When gaseous MnF2⁺ (quintet, cation of: manganese difluoride) is calculated with ωB97X-D3(BJ), the zero-point energy is 0.115 eV.

We ran ωB97X-D3(BJ) on gaseous SnCl2(NEt2)⁺ (singlet, in loosely held pieces, cation of: dichloro(diethylamido)tin) and found that its zero-point energy is 3.897 eV.

We ran ωB97X-D3(BJ) on gaseous Ag(N2)⁺ (singlet, cation of: (dinitrogen)silver) and found that its zero-point energy is 0.188 eV.

When gaseous PO2F⁻ (doublet, anion of: fluorodioxophosphorus) is calculated with ωB97X-D3(BJ), the zero-point energy is 0.266 eV.